DFT results

Q: What does transition-state theory on optB88-vdW//r2SCAN+rVV10 give for the reaction O-H* + Hf(MeCp)2Me(OMe) → O-Hf(MeCp)2Me* + MeOH (Hf(MeCp)2Me(OMe) = methoxo(methyl)bis(methylcyclopentadienyl)hafnium) on amorphous WO3 with 4.1 OH per nm² (a model of tungsten's native oxide) (1.46 nm² cell, gas at 10 Pa) (remark: not checked against measurements; an upper limit; one patch of a glass that a learned potential made)?
A: The Arrhenius activation energy for product desorption into the gas phase at 250 °C is 0.48 eV and the log10 of the desorption rate constant of the gaseous product in s⁻¹ at 250 °C is 12.7.

Task: estimate the ωB97X-D3(BJ) result for gaseous HfH2⁺ (doublet, cation of: hafnium dihydride).
Answer: ZPE 0.272 eV

Q: What does PBE0-D3(BJ)/SMD//B3LYP-D4 give for the aqueous cleavage of the In-As bond of In(OH)2(H2O)-AsH2 (a cluster model of InAs) by HCl (3 further explicit waters, etchant at 1 mol/L, its parts already together, a path on which the metal first binds the new group) (remark: this method missed its lab check; includes the metal's uptake of water; the metal may hold too few waters)?
A: The ΔG(separated reactants → reactant complex) at 25 °C is -57.3 kJ mol⁻¹, the Gibbs free energy of the first transition state (In-Cl bond formation) relative to the separated reactants at 25 °C is -36.4 kJ mol⁻¹, the Gibbs free energy of the first intermediate (bond intact, new non-water ligand on the metal) relative to the separated reactants at 25 °C is -80.6 kJ mol⁻¹, the ΔG‡(TS2, H transfer) measured from the separated reactants at 25 °C is 12.5 kJ mol⁻¹, the ΔG(separated reactants → Int2) at 25 °C, with the bond still intact and a new ligand other than water on the metal is -20.2 kJ mol⁻¹ and the Gibbs free energy change from the isolated reactants to transition state 3 (indium–arsenic bond scission) at 25 °C is -5.7 kJ mol⁻¹.

Task: estimate the B3LYP-D4/C-PCM with 12 explicit outer waters result for [Ru(H₂P₂O₇)(H₂O)₅]⁺ in aqueous solution (octahedral, doublet, ligand bound by 1 phosphoryl O, protonated at phosphoryl O ×2; ligand, in any protonation state: pyrophosphate).
Answer: average distance from ruthenium to the bound phosphoryl oxygen 2.018 Å, average Ru–OH₂ bond length 2.059 Å, number of solute–outer water hydrogen bonds with the solute as donor 9 and hydrogen-bond number NHB (donor: outer waters, acceptor: solute) 6

Q: What does r2SCAN+rVV10//rev-vdW-DF2 give for Ta(NH)F* → TaF* + NH* on the N-terminated ε-TaN(101̄1) surface (remark: the same calculation in rev-vdW-DF2 missed its lab check; the saddle has no imaginary mode on a rigid slab)?
A: The Ea from the adsorbed reactant is 0.80 eV.

Task: estimate the transition-state theory on rev-vdW-DF2//r2SCAN+rVV10 result for (1-ethyl-1,4-cyclohexadiene)(ethylbenzene)ruthenium adsorbed on a full inhibitor layer of trimethoxy(propyl)silane (bound by Si(nPr)(OMe)3 → SiC6H15O3* + ½ H2; 1.9 per nm²) on clean Ru(0001) (A = 1.57 nm² per cell) (remark: not checked against measurements; with estimated vibrations).
Answer: log10 k_des (k_des in s⁻¹) for desorption of the intact molecule at 150 °C 11.7

Task: estimate the HSE06 on r2SCAN geometries result for an O atom (bonded to 1 In, 1 Ga and 1 Zn at 1.79 to 2.09 Å) in amorphous In-Ga-Zn oxide (In:Ga:Zn = 1:1:4) (defect-free, quenched sample 4) (remark: such values missed their lab check; a learned potential made the glass).
Answer: ¹⁷O quadrupolar coupling constant C_Q 4.48 MHz

Task: estimate the ωB97M-V/C-PCM//B3LYP-D4 result for aqueous Zr-O scission with H₂PO₄⁻ as the etching species (Zr(OH)₃-OZr(OH)₃ cluster for ZrO₂) (plus 3 explicit H2O, etchant conc. 1 M, route beginning with attachment of the incoming group to the metal) (remark: this method missed its lab check; includes the metal's uptake of water; the metal may hold too few waters; forms with a further bridge, which can be much lower, were left out).
Answer: Gibbs free energy at 25 °C of the 3rd intermediate (bond uncleaved, newly coordinated non-aqua ligand on the metal) minus that of the isolated reactants -178.7 kJ mol⁻¹, ΔG(isolated reactants → Zr–O cleavage TS4) at 25 °C -115.5 kJ mol⁻¹ and ΔG of the product complex vs. separated reactants (25 °C) -105.5 kJ mol⁻¹